Calculated properties

Compound & Space group & Case & Theory & Electron effective mass [m_e] \\
\hline
NaLiSc2S4 & P3m1 & 3 + 3 superlattice & AM05 & 0.86 \\
orthorhombic Ca$_{2}$CdS$_{2}$Se$_{2}$Zn & No. 25 & superlattice with a 1 + 1 repeat & DFT (r2SCAN) & 0.24 \\